{"formula": "free-standing HfO2 slab (parent phase: polar orthorhombic Pca21, orientation: (001), cation layers: 6)", "case": "polar axis c, with 1 × (NH2⁻ added on the positive face and H⁺ added on the negative face) per 26 Å² cell", "xc": "HSE06 on r2SCAN+rVV10 geometries", "remark": "not checked against measurements; rough, as the bare film leaves this phase", "reaction energy relative to the bare film per pair of charges added to the surfaces, with uptake of NH3 (negative if favorable) [eV]": 0.150}
{"formula": "Ta at the Cu(111)/β-Si3N4(0001) coincidence interface", "case": "one solute atom per 0.50 nm², matched at 9:1 surface cells, rotated by 0°, Si3N4 strained by -0.3% and -0.3%", "xc": "DFT-PBEsol", "remark": "not checked against measurements; an idealized interface, with no sites tried inside the Si3N4", "solute binding energy at the most stable site relative to a substitutional site in bulk Cu, negative if bound [eV]": -0.48}
{"formula": "gas-phase reaction WCl5(thf) → WCl5 + THF", "case": "thf: tetrahydrofuran", "xc": "r2SCAN-D4//PBE0-D3(BJ)", "remark": "this method missed its lab check; spin-orbit coupling is treated only roughly", "bond dissociation energy at 298 K (as an enthalpy) [kJ/mol]": 96.3}
{"formula": "SiH2Cl2/Cu(100), clean surface", "case": "coverage 0.99 per nm², intact", "xc": "r2SCAN+rVV10", "remark": "at best metastable, as a reacted form is lower in r2SCAN+rVV10", "d_min(Si_ads-Cu_surf) [Å]": 2.37, "d_min(Cl_ads-Cu_surf) [Å]": 2.44, "d_min(H_ads-Cu_surf) [Å]": 1.60, "largest Δr(Si–H) upon adsorption [Å]": 0.238, "largest Δr(Si–Cl) upon adsorption [Å]": 0.140}
{"formula": "α-PbO2-type TiO2 with 2 La for Ti and 1 O vacancy in 16 formula units", "case": "lowest arrangement found, stress-free", "xc": "DFT-PBEsol", "remark": "the same calculation in r2SCAN+rVV10 missed its lab check; the rutile cell is partly reconstructed; the rutile cell can't hold a distortion that may lower it; the α-PbO2-type cell is partly reconstructed; these methods wrongly put other TiO2 phases below rutile; the α-PbO2-type cell's phonons weren't tested", "energy relative to rutile [meV per formula unit]": -113.9}
{"formula": "WOCl4 adsorbed on Ir(111), with a quarter layer of O in fcc hollows (2×2)", "case": "coverage 0.98 per nm², intact", "xc": "r2SCAN+rVV10", "remark": "partly dissociated, with a bond stretched by over 18%; at best metastable, as a reacted form is lower in r2SCAN+rVV10; a bond of the surface opens", "d_min(Cl_ads-Ir_surf) [Å]": 2.34, "d_min(W_ads-O_surf) [Å]": 1.80, "largest Δr(W–Cl) upon adsorption [Å]": 0.537, "largest Δr(W–O) upon adsorption [Å]": 0.014}
{"formula": "low-density amorphous InGaZnO4 (4.75 g/cm³)", "case": "Ga atom (bonded to 4 O; 3.61 Å from the defect) at interstitial H (charge -1; as H on metal; nearest metals In at 1.8 Å, Ga at 2.8 Å, In at 3.1 Å, In at 3.1 Å and Zn at 3.2 Å)", "xc": "HSE06 on r2SCAN geometries", "remark": "such values missed their lab check; a learned potential made the glass; usually not the lowest form at this charge", "⁷¹Ga C_Q [MHz]": 4.5}
{"formula": "amorphous In-Ga-O with In:Ga = 1:1", "case": "O atom (bonded to 3 In and 1 Ga at 2.03 to 2.29 Å), defect-free, quenched sample 1", "xc": "HSE06 on r2SCAN geometries", "remark": "such values missed their lab check; a learned potential made the glass", "C_Q (e²qQ/h) of ¹⁷O [MHz]": -1.82}
{"formula": "pristine Ru(0001)", "case": "reaction Hf(OtBu)4 → Hf(OtBu)3* + OtBu* (Hf(OtBu)4 = tetrakis(tert-butoxo)hafnium) at a full inhibitor layer of acetylacetone (enol) (bound by Hacac → C5H7O2* + ½ H2; 2.5 per nm²), less one molecule per cell,, 1.57 nm² cell", "xc": "optB88-vdW//r2SCAN+rVV10", "remark": "not checked against measurements; from a constrained structure, not a true saddle", "ΔETS (vs. separated reactants) [eV]": -0.04, "energy barrier with respect to the adsorbed state [eV]": 1.49, "inhibitor-induced shift in transition-state energy (inhibited minus uninhibited surface, each at its best site) [eV]": 1.89}
{"formula": "Ga single atom + V_S(top) + V_S(bottom), same column, in free-standing 1H-NbS2 monolayer", "case": "where it lands", "xc": "rev-vdW-DF2", "QB(Ga) [e]": 0.40, "atomic moment of gallium by Hirshfeld analysis [μ_B]": 0.00, "spin moment of the whole cell (N↑ − N↓) [μ_B]": 0, "distance of closest approach between Ga and S atoms [Å]": 2.45, "distance of closest approach between Ga and Nb atoms [Å]": 2.73}
{"formula": "an isolated pair of neutral Nb and Bi atoms", "case": "lowest electronic state found, spin-unrestricted", "xc": "scalar-relativistic LDA", "remark": "unlike r2SCAN's", "2M_S at R = 1.3 Å": 0.00, "2M_S at R = 1.5 Å": 2}
{"formula": "iridium silicide (IrSi)", "sg": "#62", "case": "randomly distributed Si vacancies, 6.0 per 100 lattice sites, or 12% of the Si sites", "xc": "DFT-PBEsol", "remark": "a cell changed shape, which a film might not allow", "minimum Si–Si nearest-neighbor distance [Å]": 2.54, "shortest Si–Ir distance [Å]": 2.31, "minimum Ir–Ir nearest-neighbor distance [Å]": 2.68}
{"formula": "polar Pca2_1 Hf0.5Zr0.5O2(001) slab between the (110) faces of two tungsten electrodes shorted together", "case": "8 cation planes thick, ordered alloy, bcc W strained to fit the film, abrupt single-domain model, polarization counted from cubic fluorite, with Y in place of all the outermost cations and 1/2 O removed for each outermost cation at its top interface, polarized toward the top interface", "xc": "TASK on r2SCAN+rVV10 geometries", "remark": "not checked against measurements", "shift in the top-electrode electron injection barrier, referenced to the stoichiometric interface [eV]": -1.04}
{"formula": "low quartz (SiO2)", "case": "Cu interstitial migration, path: the lowest for long-range travel along one line, charge +1", "xc": "DFT-PBEsol", "remark": "not checked against measurements", "minimum eigenvalue of ΔPij = Pij(saddle) − ⟨Pij(ground state)⟩, averaged over orientations, P being the elastic dipole tensor (positive for expansion) [eV]": -1.1, "intermediate principal component of the activation elastic dipole, saddle point minus orientation-averaged ground state (positive if it expands the crystal) [eV]": 0.0, "largest principal value of the saddle-point elastic dipole tensor relative to the orientationally averaged ground-state dipole tensor (positive for lattice expansion) [eV]": 1.6}
{"formula": "amorphous In-Ga-Zn oxide (In:Ga:Zn = 2:2:1)", "case": "In atom (bonded to 6 O at 2.10 to 2.55 Å), defect-free, quenched sample 7", "xc": "r2SCAN with semicore states", "remark": "such values missed their lab check, which had only other elements; a learned potential made the glass; the sign means little, as η is near 1", "¹¹⁵In NQCC (C_Q) [MHz]": -163}
{"formula": "rutile-type TiO2–SiO2 superlattice with (110) interfaces", "case": "1 and 3 cation planes in turn, stress-free, space group Pmm2, the ideal rutile cell's axes a ≤ b", "xc": "DFT-PBEsol", "remark": "not checked against measurements; its symmetry isn't settled", "a-axis lattice constant [Å]": 4.322, "unit-cell edge length b [Å]": 4.322, "unit-cell edge length c [Å]": 2.740, "unit-cell volume per formula unit (V/Z) [Å³]": 25.59}
{"formula": "the gas-phase dissociative ionization e⁻ + CoH(CO)3 → Co(CO)3⁺ + H + 2 e⁻", "xc": "PBE0-D3(BJ)//ωB97X-D3(BJ)", "remark": "not checked against measurements", "0 K thermochemical threshold energy [eV]": 9.36}
{"formula": "4H-SiC", "case": "N–O defect pair (N_i–O_i), in its lowest form at each charge", "xc": "DFT-HSE06", "remark": "not checked against measurements", "(1+/1−) charge transition level above the VBM [eV]": 1.63, "pressure coefficient of the energy separation from the VBM up to the (+1/-1) level [meV/GPa]": -2, "∂(E_CBM − ε(+1/-1))/∂P [meV/GPa]": 4}
{"formula": "ZrO2 in the polar orthorhombic Pca2_1 structure with La replacing 3.12% and Gd replacing 3.12% of the cations, charge-balanced by vacancies on 1.56% of the O sites", "case": "stress-free, one quasi-random Zr30LaGdO63 cell, uniform polarization reversal with oxygen crossing the cation planes, through Pbcm", "xc": "DFT-r2SCAN", "remark": "the same calculation in r2SCAN+rVV10 missed its lab check; real films switch at far lower fields", "theoretical intrinsic coercivity from the steepest slope of the polarization-reversal path, forward [MV/cm]": 14.8, "backward-switching intrinsic Ec, from the steepest gradient of the energy–polarization path [MV/cm]": 15.0}
{"formula": "wurtzite AlN", "sg": "P63mc", "case": "Mn on Al's site, neutral, 4 unpaired electrons, 1e20 defects/cm³, 300 K, relaxation-time approximation", "xc": "PBEsol (partly with r2SCAN force constants) + T-matrix and Boltzmann transport", "remark": "the same calculation in r2SCAN missed its lab check; leaves out scattering by the defect's spin or reorientation; sensitive to a small gap between the defect's levels", "phonon frequency f_50 at 50% of the accumulated κph [THz]": 4.1, "phonon mean free path Λ corresponding to a normalized cumulative thermal conductivity of 50% [nm]": 96}
{"formula": "self-trapped-hole peroxide state (q = +2) in a-In-Ga-Zn-O with In:Ga:Zn = 3:1:2", "case": "on atoms within a few Å of an O site at the top of the valence band, originally bonded to Ga at 1.97 Å, Zn at 1.97 Å, Zn at 2.01 Å, Zn at 2.03 Å", "xc": "DD-PBE0", "remark": "a learned potential made the glass; not checked against measurements, and a related check on crystals missed; a single hole may be bound too weakly; one site in one model", "effective correlation energy U_eff [eV]": -0.63}
{"formula": "Hf0.5Zr0.5O2 in the polar orthorhombic Pca2_1 structure with Y replacing 6.25% and Ga replacing 6.25% of the cations, charge-balanced by vacancies on 3.12% of the O sites", "case": "stress-free, one quasi-random Hf14Zr14Y2Ga2O62 cell, single domain, axis 1 the long one and 3 along the polarization as counted from fluorite", "xc": "r2SCAN+rVV10", "remark": "not checked against measurements", "stiffness coefficient C11 [GPa]": 343, "stiffness coefficient C22 [GPa]": 357, "stiffness coefficient C33 [GPa]": 379, "stiffness coefficient C23 [GPa]": 129, "stiffness coefficient C13 [GPa]": 109, "stiffness coefficient C12 [GPa]": 139}
{"formula": "β-Si3N4(0001) with mixed NH2 (6.0 per nm²) and NH (6.0 per nm²) termination", "case": "reaction N-Hf(NH2)(NEtMe)2* + NH3 → N-Hf(NH2)2(NEtMe)* + HNEtMe (co-reactant's ligand exchange; following N-H* + Hf(NEtMe)4 → N-Hf(NEtMe)3* + HNEtMe and then N-Hf(NEtMe)3* + NH3 → N-Hf(NH2)(NEtMe)2* + HNEtMe; the grafted Hf is bonded to one NH and one NH2 of the surface), 1.50 nm² cell", "xc": "ωB97M-V//r2SCAN+rVV10", "remark": "not checked against measurements", "adsorption energy before reaction (negative if bound) [eV]": -0.56, "energy change on going from the separated reactants to the separated products [eV]": 0.51, "reaction energy from separated reactants to separated products, best site found [eV]": 0.22, "ΔE_rxn from the separated reactants to the adsorbed products, prior to desorption [eV]": -0.10, "energy needed to release the adsorbed product into the gas phase [eV]": 0.61}
{"formula": "gas-phase dissociation ZnMe(NEtMe) → Zn(NEtMe) + CH3", "xc": "B2GP-PLYP-D3(BJ)//ωB97X-D3(BJ)", "remark": "not checked against measurements", "bond dissociation energy at 0 K [eV]": 3.19}
{"formula": "Sn–Bi pair (neutral atoms, isolated)", "case": "lowest electronic state found, head-on collision, by centre-of-mass energy", "xc": "scalar-relativistic CCSD(T)", "remark": "not checked against measurements", "apsis of the collision at 300 eV [Å]": 1.046}
{"formula": "Si(OH)2-Si bond cleavage on model Si(100) (edge of a Si10 cage, H caps, etchant: OH⁻, solvent: water)", "case": "3 further explicit waters, etchant at 1 mol/L, associative path", "xc": "B3LYP-D4/C-PCM", "remark": "this method missed its lab check", "G(top) − G(bottom) at 25 °C for the two points that set the ωB97M-V barrier [kJ/mol]": 74.8}
{"formula": "Heusler LiAg2In", "sg": "Fm-3m", "case": "r2SCAN structure", "xc": "r2SCAN + Boltzmann transport with a constant mean free path", "remark": "not checked against measurements", "three-axis average of the transverse orbital MR at a field-mean free path product of 100 T nm [%]": 0.83, "three-axis average of the transverse orbital MR at a field-mean free path product of 1000 T nm [%]": 21, "orbital Δρ/ρ (B ∥ I, three-axis average, Bℓ = 100 T nm) [%]": 0.32, "orbital Δρ/ρ (B ∥ I, three-axis average, Bℓ = 1000 T nm) [%]": 9.6}
{"formula": "gas-phase DEA channel Ti(NH2)2 + e⁻ → Ti(NH2) + NH2⁻", "xc": "ωB97M-V//ωB97X-D3(BJ)", "remark": "not checked against measurements", "0 K thermochemical threshold energy [eV]": 3.36}
{"formula": "pristine TiN(100)", "case": "reaction SiMe3(NHSiMe3) → hmds* + H* (by N-H scission, with the H going to the surface's N; SiMe3(NHSiMe3) = hexamethyldisilazane), 1.16 nm² cell, gas at 10 Pa", "xc": "transition-state theory on r2SCAN+rVV10", "remark": "this method missed its lab check on sticking probabilities; the product can fall back, so it assumes a further step that takes 1 s; with estimated vibrations", "log10 of the net rate per site in s⁻¹ at 150 °C, ignoring competing reactions": -8.3, "log10 of the net rate per site in s⁻¹ at 250 °C, ignoring competing reactions": -9.3, "log10 of the net rate per site in s⁻¹ at 350 °C, ignoring competing reactions": -10.0, "log10 of the net rate per site in s⁻¹ at 450 °C, ignoring competing reactions": -10.4}
{"formula": "amorphous multicomponent oxide with In, Ga and Zn cations in a mole ratio of 2:1:1", "case": "Ga atom (bonded to 4 O at 1.84 to 1.93 Å), defect-free, quenched sample 6", "xc": "HSE06 on r2SCAN geometries", "remark": "such values missed their lab check; a learned potential made the glass", "⁷¹Ga C_Q [MHz]": 22.0}
{"formula": "Pt", "sg": "#225", "case": "unsupported (100) film with a thickness of 1.18 nm, made, 6 atomic layers", "xc": "r2SCAN on rescaled PBEsol geometries", "remark": "this method missed its lab check on elements' work functions", "electron work function [eV]": 5.74}
{"formula": "the gas-phase dissociative ionization e⁻ + IrCp(C2H4)(CO) → Ir(C2H4)(CO) + Cp⁺ + 2 e⁻", "xc": "r2SCAN-D4//ωB97X-D3(BJ)", "remark": "not checked against measurements", "0 K thermochemical threshold energy [eV]": 12.25}